Simulation summary

compound  system  theory  charge on the F atom from Hirshfeld population analysis (HPA) [e]  charge on the S atom from Hirshfeld population analysis (HPA) [e]  unpaired spin population on fluorine from Hirshfeld analysis  unpaired spin population on sulfur from Hirshfeld analysis
gaseous FSO3H⁻  doublet, in loosely held pieces, anion of: fluorosulfonic acid  ωB97X-D3(BJ)  -0.33  0.34  0.00  0.46